Calculated properties

formula; space group; case; functional; remark; result; experiment
YSc4N5; C2/m, No. 12; -; PBE0; -; calculated minimum vertical band gap 2.522 eV; -
Pb3Si3C2; P3m1, No. 156; -; DFT (LDA); -; "density 6.722 g/cm^3; avg. NN distance r_NN 2.323 Å; unit cell dimension a 4.006 Å; c lattice constant 12.97 Å; average Pb-site bond length (first coordination sphere) 2.464 Å"; -
MoSSe; P63mc, No. 186; -; DFT (LDA); -; atomic volume 18.2 A^3/atom; -
ditantalum pentoxide; Cm, No. 8; -; GLLB-SC; -; calculated band-gap energy 5.54 eV; Ta2O5 (phase not stated): band gap = 4.0 eV
AgInBr2I2; P2/m, No. 10; -; MACE-MPA-0+D3(BJ) (machine-learned potential); -; lowest zone-centre optic mode frequency (negative when imaginary) 31.55 cm^-1; -
Er2CoSn2; C2/m, No. 12; -; DFT-PBE; -; "unit cell dimension a 10.79 Å; length of lattice vector b 4.384 Å; c lattice constant 10.79 Å; β (conventional cell) 116.5 °"; -
InBNP; P3m1, No. 156; -; DFT (LDA); doubtful: it includes the strain energy of another functional's geometry; ΔE_f -0.16 eV atom⁻¹; -
SnSi3; P-4m2; -3% biaxial strain in the (001) plane; DFT-PBE; -; out-of-plane strain normal to (001) 2.338 %; -
Sr2TiBiO6; P4/mmm, No. 123; -; SevenNet-0 (machine-learned potential); -; elastic stiffness c44 55.23 GPa; -
Li8HfO6; R-3, No. 148; (0001) plane strained biaxially by +1%; DFT-PBEsol; -; atomic volume 9.0 A^3/atom; -
BaAu2PbO4; C2/m, No. 12; (001) in-plane biaxial strain of +1.5%, no out-of-plane cell relaxation; DFT-PBE; -; "avg. NN distance r_NN 2.118 Å; minimum first-shell coordination distance d_min of Ba 2.675 Å; longest center-to-vertex distance in the Ba coordination polyhedron 2.800 Å"; -
MoReSe4; -; two-dimensional (2D) nanosheet, in the unit cell of MoReS4; DFT-PBE; -; density of states within about 0.2 eV of the Fermi energy 0.388 states/eV per atom; -
Hf3S4Se2; P-3m1; P-3m1 order with 33% unlike pairs; HSE06@PBE; -; calculated band-gap energy 1.32 eV; -
Th2CeO6; Immm, No. 71; -1.6% [001] uniaxial strain; r2SCANh; -; calculated band-gap energy 3.10 eV; -
ordered Cd0.5Zn0.5O; Cm, No. 8; -; DFT-PBEsol; -; "minimum first-shell coordination distance d_min of Zn 1.954 Å; longest center-to-vertex distance in the Zn coordination polyhedron 2.006 Å"; -
HfTi2N3; P-3m1, No. 164; (11-20) in-plane biaxial strain of +1.6%, no out-of-plane cell relaxation; DFT-PBEsol; -; "avg. NN distance r_NN 2.160 Å; minimum first-shell coordination distance d_min of Hf 2.214 Å; longest center-to-vertex distance in the Hf coordination polyhedron 2.226 Å"; -
ordered Mg0.5Zn0.5Cl2; C2/m, No. 12; (100) plane strained biaxially by +1.6%; MACE-MPA-0+D3(BJ) (machine-learned potential); without LO-TO splitting; maximum zone-center phonon frequency (no LO-TO splitting) 294 cm^-1; -
ScGa2AlS6; R3; -; DFT-PBEsol; -; atomic volume 18.4 A^3/atom; -
ordered Ga0.6Al0.4Sb; R3m, No. 160; at p = 1.5 GPa; DFT-PBE; -; atomic volume 29.2 A^3/atom; -
TiMoIr3Co3; P-4m2, No. 115; (001) plane strained biaxially by -1%; DFT-PBEsol; -; "density of states within about 0.2 eV of the Fermi energy 0.665 states/eV per atom; strain energy E_s 4.366 meV per atom; mean in-plane stress (negative in compression) -5.291 GPa"; -
Zn2SnGeO6; R3, No. 146; (0001) plane strained biaxially by +2.25%; DFT (r2SCAN); -; calculated band-gap energy 2.20 eV; -
TiHf2NbSi4; Pmmm, No. 47; (100) plane strained biaxially by +0.8%; DFT-PBEsol; -; "unit cell dimension a 3.683 Å; length of lattice vector b 4.575 Å; c lattice constant 7.610 Å; density 7.901 g/cm^3; avg. NN distance r_NN 2.621 Å; minimum first-shell coordination distance d_min of Si 2.580 Å"; -
Mg3CTe; Pm-3m, No. 221; (001) plane strained biaxially by +0.8%; PBEsol+D3(BJ); -; "strain energy E_s 1.153 meV per atom; mean in-plane stress (negative in compression) 1.302 GPa"; -
TiSe2; -; sheet, -1.2% biaxial strain in its plane; GFN1-xTB (tight binding); -; "density of states within about 0.2 eV of the Fermi energy 0.549 states/eV per atom; strain energy E_s 1.321 meV per atom; mean normal membrane stress (tension positive) -0.474 N/m"; -